First-principles data

Within DFT-r2SCAN, iridium diffusion by exchange with a vacancy in HfC [Fm-3m] (occupying the C lattice site, associated with a missing C atom) is found to have a Bader atomic charge of iridium in the transition-state configuration of -1.32 e, a transition-state iridium magnetic moment of 0 Bohr magnetons, a relaxation volume at the saddle point of 24.1 Å³, a minimum Ir-C distance at the transition state of 2.02 angstrom and a minimum Ir-Hf distance at the transition state of 2.51 angstrom.

Within RPBE-D3//r2SCAN+rVV10, PH₃ on fluorinated α-Al₂O₃(0001) (5.1 terminal and 5.1 bridging F per nm²) (molecularly adsorbed at 0.73 per nm²) (remark: not checked against measurements) is found to have an electronic adsorption energy ΔE_ads, exothermic negative of -0.60 eV.

Within r2SCAN ΔSCF on r2SCAN+rVV10 geometries, an N atom (in C4H12NSi; bonded to 2 C and Si, and to Si of the surface) of reacted SiH2(NEt2)2 (split into C4H12NSi (on Si) and C4H10N (on Si)) on bare (100)-oriented silicon surface with asymmetric dimers in a primitive (2×2) pattern (adsorbate coverage of 0.42 per nm²) (remark: not checked against measurements; other products may be lower) is found to have a N 1s XPS binding-energy shift relative to N bonded to 2 C and Si in gaseous bis(diethylamino)silane (BDEAS) of 1.58 eV, an initial-state part of the N 1s shift (relative to N bonded to 2 C and Si in gaseous SiH2(NEt2)2) of 3.67 eV and a final-state (screening) part of the N 1s shift (relative to N bonded to 2 C and Si in gaseous SiH2(NEt2)2) of -2.09 eV.

Within DFT-HSE06, the hafnium-vacancy pair (HfAl–VAl) in wurtzite AlN (charge +1, spin 3/2, about Cs symmetry, nucleus: N with 2 Al at 1.84 Å and 1 Hf at 1.96 Å, 3.27 Å from the atom with the most spin) (remark: the ground state is unsure) is found to have an a_iso(¹⁴N) of 5.77 MHz, an axial part b of the ¹⁴N hyperfine interaction (A∥ = a_iso + 2b) of 2.33 MHz, an e²Qq/h (¹⁴N) of -1.57 MHz, a nuclear quadrupole coupling asymmetry η of 0.86, a site spin magnetisation (Voronoi-cell integration) of 0.150 electrons and a spin-up minus spin-down s occupation in the atom's PAW sphere of 0.008 electrons.

gaseous Mo(N(CH3)2)3I was studied in ωB97M-V//ωB97X-D3(BJ), where its E_T − E_S equals 15.3 kJ/mol.

Within ωB97M-V/SMD//B3LYP-D4, the second transition state in the aqueous cleavage of the Si-O bond of Si((CH2)3NH2)(OH)2-OSiH3 (a cluster model of a low-k film or a silane's monolayer) by water (helped by H3PO4) (3 further explicit waters, etchant at 1 mol/L, associative path; at this point: Si-O breaks and H transfer) is found to have a Wiberg bond index of the Si–O bond to the leaving group of 0.36, a partial charge on the central Si from IAO population analysis of 1.75 e and a partial charge on the leaving oxygen from intrinsic atomic orbital analysis of -0.92 e.

a single C adatom on Hf(0001) was studied in DFT-PBEsol, where its hcp-hollow energy minus fcc-hollow energy equals -0.431 eV.

Within DFT-r2SCAN, an added Zn atom in a-Ta₃₉Al₁₄N₄₇ (largest interstitial voids as initial sites, relaxed, arithmetic mean over sites) (remark: a learned potential made the glass) is found to have a Bader effective charge of Zn at the easiest hop's saddle, positive for electron loss of 0.33 e, a volume assigned to zinc by Bader partitioning at the transition state of the lowest-activation-energy hop of 13.0 Å³, a Zn magnetic moment at the saddle point of the easiest hop of 0 Bohr magnetons and a distance between Zn and the closest neighboring atom at the saddle point of the lowest-barrier jump of 2.04 angstrom.

the gas-phase dissociative ionization of LaCl₃(thf) forming the LaCl₃⁺ ion and neutral tetrahydrofuran plus 2 e⁻ (thf: tetrahydrofuran) was studied in ωB97M-V//ωB97X-D3(BJ) (remark: not checked against measurements), where its reaction threshold energy from thermochemistry at 0 K equals 11.50 eV.

Within RPBE//rev-vdW-DF2, CH2C(O)CHCC adsorbed on Al/Ru-terminated RuAl(110) (remark: the same calculation in rev-vdW-DF2 missed its lab check) is found to have a formation energy relative to CH₄(g), H₂O(g) and H₂(g) of 7.37 eV.

The oxygen-vacancy pair (OP–VGa) in zinc-blende GaP (charge -1, spin 1/2, about C1 symmetry, nucleus: P with 4 Ga at 2.36 to 2.41 Å, 7.44 Å from the atom with the most spin) was studied in DD-PBE0 on HSE06 geometries (remark: the isotropic part lacks core polarization), where its isotropic component of the phosphorus-31 hyperfine tensor equals 27.2 MHz and its axial hyperfine parameter b of phosphorus-31 (with A∥ = a + 2b) equals 13.5 MHz.

Within DFT-r2SCAN, Mo at the Cu(111)/N-terminated wurtzite AlN(000-1) coincidence interface (1 solute per 0.72 nm², 13:9 surface unit cell match, twist angle 13.9°, AlN strain -2.2% and -2.2%) (remark: not checked against measurements; an idealized interface, with no sites tried inside the AlN; the cell's two interfaces act on each other across the thin layer; the fracture surfaces are metastable; the conductor would break within itself first; includes a transfer of charge that parted faces wouldn't have) is found to have a free-surface segregation energy of a solute from a substitutional site in bulk Cu to the AlN fracture surface (negative if bound) of -3.87 eV.

The magnesium-hydrogen pair (Mg_Si–Hᵢ) in β-Si₃N₄ (total spin moment of 1 μB in the 0 charge state and 0 μB in the -1 charge state, with a metastable structure in the 0 charge state) was studied in DD-r2SCAN (remark: such values missed their lab check), where its accepting-mode phonon energy ħΩ for charge state 0, along the 0/-1 configuration coordinate equals 64 meV, its lattice relaxation energy in charge state -1, starting from the relaxed structure of charge state 0 equals 0.95 eV, its Huang-Rhys parameter for charge state -1, from the relaxed geometry of charge state 0 equals 12, its accepting-mode phonon energy ħΩ for charge state -1, along the 0/-1 configuration coordinate equals 74 meV and its 0 K emission peak width (FWHM) for capture of a CBM electron by the 0 charge state equals 0.67 eV.

Within binary-encounter-Bethe (BEB) theory on G0W0 levels//ωB97X-D3(BJ), gaseous GaEt3 (name: triethylgallium (TEGa)) (remark: not checked against measurements) is found to have a Maxwell-averaged electron ionisation rate coefficient ⟨σv⟩ at T_e = 2 eV of 5.8e-16 m³/s, a Maxwell-averaged electron ionisation rate coefficient ⟨σv⟩ at T_e = 3 eV of 4.6e-15 m³/s, a Maxwell-averaged electron ionisation rate coefficient ⟨σv⟩ at T_e = 5 eV of 3e-14 m³/s and a Maxwell-averaged electron ionisation rate coefficient ⟨σv⟩ at T_e = 10 eV of 1.5e-13 m³/s.

The band of the antisymmetric C-H stretch of CH3 bonded to N (the lower in wavenumber of 2 such; 2 modes per cell) at the reacting site before the step O-H* + (O)2Hf(C5H5)(NMe2)* → (O)3Hf(C5H5)* + HNMe2 (earlier: HfCp(NMe2)3 binds at O-H and loses NMe2 as HNMe2, then the grafted group loses NMe2 as HNMe2 to another O-H) on amorphous SiO2 with 4.1 OH per nm² (1.5 nm² cell) was studied in rev-vdW-DF2 (remark: such values missed their lab check in r2SCAN+rVV10; one small patch, and a learned potential made the glass), where its harmonic freq. (intensity-weighted avg.) equals 2922 cm-1.

The reaction O-H* + AlMe2(OiPr) → O-AlMe(OiPr)* + CH4 (first ligand exchange) on hydroxylated wurtzite ZnO(0001) with 5.6×10¹⁴ cm⁻² bridging OH groups (lateral cell area of 1.08 nm²) was studied in RPBE//r2SCAN+rVV10 (remark: r2SCAN+rVV10 missed its lab check on barriers; the polar slab has an unscreened field), where its activation barrier, largest rise from a minimum to a saddle equals 1.14 eV, its saddle-point energy relative to the separated reactants equals -0.06 eV and its ΔE‡_rev, largest rise from a minimum to a saddle equals 1.92 eV.

an excess argon atom in a-Ta₃₆Si₁₄N₅₀ (in one cell, at the most stable site, with nearby atoms N 2.55, N 2.57, N 2.80, N 2.81, Si 2.82, N 2.85, Si 2.89, Ta 3.05, Ta 3.14, Ta 3.25, Ta 3.41, Ta 3.55, Ta 3.74, Ta 3.88 Å away, without zero-point energy) was studied in PBEsol on rescaled r2SCAN geometries (remark: not checked against measurements; a learned potential made the glass), where its E_s at the lowest-energy site per atom, relative to gas-phase Ar equals 2.87 eV.

the gas-phase ion-pair formation e⁻ + GaH2(hmds) → GaH2⁺ + hmds⁻ + e⁻ (hmds: bis(trimethylsilyl)amido) was studied in ωB97M-V//ωB97X-D3(BJ) (remark: not checked against measurements), where its reaction threshold energy from thermochemistry at 0 K equals 8.46 eV.

Within LAK on r2SCAN geometries, 4H-SiC:V (P63mc, [V] = 3.0×10²¹ cm⁻³, 6.25% of Si sites) (periodic array of neutral dopants, site beside 4 C (quasi-cubic), at the undoped r2SCAN lattice, no spin-orbit coupling) (remark: not checked against measurements) is found to have a calculated Δ(E_C − E_V) on doping for the host-like band edges of 0.061 eV.

Within DFT-r2SCAN, fcc Cu Σ7 (111) twist boundary with Ta (substitutional solute on the Cu site, 0.86 atoms nm⁻²) (remark: the solute changed the boundary's structure) is found to have a nearest-neighbour Ta–Cu spacing (minimum) of 2.52 angstrom, a net Bader charge of the Ta solute atom of 1.17 e and an additional expansion perpendicular to the boundary plane vs. the clean boundary of 0.03 angstrom.

Within r2SCAN on HSE06 geometries, Sr on Hf's site next to W on Hf's site in HfZrO4 [Pc] (polar orthorhombic phase, Hf and Zr in alternate (001) planes, charge +1, spin 1/2, about C1 symmetry, nucleus: W with 7 O at 1.77 to 2.30 Å, part of the defect, 3.77 Å from the atom with the most spin) (remark: this charge is never the stable one) is found to have a site spin magnetisation (Voronoi-cell integration) of -0.001 electrons.

An O atom (neighbours Ga at 1.88 Å (which has 4 O), In at 2.05 Å (5 O), In at 2.14 Å (3 O); 2.66 Å from the defect) at an O vacancy with one H 2.3 Å away (charge -1; as H on metal; the missing O was bonded to 3 In; the metals nearest to the vacant site are In at 1.5 Å, In at 1.9 Å, In at 2.3 Å, In at 3.1 Å and In at 3.5 Å) in amorphous In-Ga-Zn oxide (In:Ga:Zn = 10:1:1) was studied in LAK ΔSCF on r2SCAN geometries (remark: not checked against measurements; a learned potential made the glass; it may ionize in a larger cell; metals trap two of the electrons, and in HSE06 such forms are almost never as stable as charge +1; without the cell's charged background, about 0.2 eV higher per unit of positive charge), where its XPS chemical shift ΔE_b of the O 1s level relative to its mean in the defect-free film equals 0.54 eV.

Within DFT-r2SCAN, an added Sn atom in a-TiO₂ (ε_F = E_g/2, referenced to the VBM) (remark: not checked against measurements; a learned potential made the glass) is found to have a charge state with the lowest formation energy of 4 e.

the reaction Al(acac)Cl* → AlCl* + acac* on Al-terminated Ni2Al3(10-11) (acac: acetylacetonate) was studied in r2SCAN+rVV10//rev-vdW-DF2 (remark: the same calculation in rev-vdW-DF2 missed its lab check; no saddle was found on the path), where its top of the proposed energy profile, referenced to the adsorbed reactant equals 1.24 eV.